Computed values

| crystal | space group | system | functional | remark | ΔEf [eV] |
|---|---|---|---|---|---|
| W2MoGe2Si4 | Cm | neutral Si vacancy (next to 2 Ge, 3 Si and 5 W), 27-atom cell, from the pure elements | DFT-PBEsol | - | 2.8 |
| magnesium zinc oxide (MgZnO2) | Ima2, no. 46 | V_O[0] (next to 1 Mg and 3 Zn), 32-atom supercell, referenced to the pure elements | r2SCAN+D3(BJ) | doubtful: it includes the strain energy of another functional's geometry | 4.8 |
| Li3SbTe4 | P-43m | neutral Te-on-Sb antisite, 32-atom cell, from the pure elements | PET-OMat-S (machine-learned potential) | - | 1.1 |
| cobalt nickel silicide (CoNi4Si10) | Immm, no. 71 | V_Si[0] (next to 1 Co and 3 Ni), 30-atom supercell, referenced to the pure elements | DFT-r2SCAN | doubtful: it includes the strain energy of another functional's geometry | 1.5 |